Calculated properties

According to r2SCAN+rVV10 with HSE06 band edges, a BaMg₂P₂(0001)/MgGeO₃(110) heterostructure has a valence-band edge of BaMg₂P₂ above that of MgGeO₃ of 3.53 eV and a conduction-band edge of BaMg₂P₂ above that of MgGeO₃ of 0.70 eV.

At the HSE06 level, Co_Ti at the C54-TiSi₂(111)/Si(001) interface (at a coverage of 1.12 × 10¹⁴ atoms cm⁻²) (remark: an idealized interface; the same calculation in r2SCAN failed its lab check) shows an electron SBH of 0.65 eV and a valence-band Schottky barrier of 0.50 eV.

According to r2SCAN+rVV10, F-43m VFeSb(110) on R3m BaTiO3(11-20) has a work of separation of 2.01 J/m^2, a shortest film–substrate distance of 1.81 Å and an interface dipole barrier of 0.94 eV.

At the r2SCAN with HSE06 band edges level, W₂B/Si(001) (remark: this method failed its lab check) shows an n-SBH of 0.50 eV and a p-SBH of 0.62 eV.